First-principles data

## TaTl₃S₄ in #217
DFT-HSE06 results
calculated band gap: 3.31 eV
measured: optical gap = 2.6 eV (optical transmittance edge)

## Cu₃Rh₂ in #166, (0001) biaxial strain, ε = +1.5%
DFT-r2SCAN results
lattice constant a: 2.670 Å
lattice constant c: 31.10 Å
density: 10.29 g/cm³
mean distance to the nearest neighbour: 2.552 Å
shortest distance from Rh to its first shell of neighbours: 2.622 Å
longest distance from Rh to its first shell of neighbours: 2.670 Å

## SnCoLa₂ in #160
DFT-r2SCAN results
calculated band gap: 0.00 eV

## Tl₃Sr₂BaS₃Cl₃ in #8, (001)-plane biaxial strain: +2%, cell clamped out of plane
DFT-r2SCAN results
mean distance to the nearest neighbour: 3.011 Å
shortest distance from Sr to its first shell of neighbours: 2.964 Å
longest distance from Sr to its first shell of neighbours: 2.999 Å

## In₄GaP₄Bi in #44
r2SCAN+SOC results
density of states within about 0.2 eV of the Fermi level: 0.024 states/eV per atom

## BiSnAg in #216
DFT-HSE06 results
remark: without LO-TO splitting
highest zone-center phonon frequency: 104 cm⁻¹

## Mn₇Pd in #225
DFT-r2SCAN results
remark: doubtful
density of states within about 0.2 eV of the Fermi level: 0.670 states/eV per atom
spin polarisation near the Fermi level: -44.58 %
largest spin moment on one atom: 4.261 μB

## Ca₂Ge₄AsP₃ in #6
SCAN+rVV10 results
density of states within about 0.4 eV of the Fermi level: 0.085 states/eV per atom

## KCu2As2 in I4/mmm
DFT-r2SCAN results
density of states within about 0.2 eV of the Fermi level: 0.297 states/eV per atom
Drude plasma energy (mean over directions): 4.163 eV
Drude plasma energy (in the basal plane): 4.163 eV
Drude plasma energy (along c): 4.163 eV
resistivity times mean free path, ρλ (mean over directions): 18.73 10⁻¹⁶ Ω m²
resistivity times mean free path, ρλ (in the basal plane): 18.68 10⁻¹⁶ Ω m²

## vanadium diboride in #166
DFT-r2SCAN results
remark: without LO-TO splitting
highest zone-center phonon frequency: 733 cm⁻¹

## CuRhMoW in #47
DFT-r2SCAN results
formation energy: 0.12 eV per atom

## TlRbSb₂S₄ in #5
DFT-PBEsol results
formation energy: -0.52 eV per atom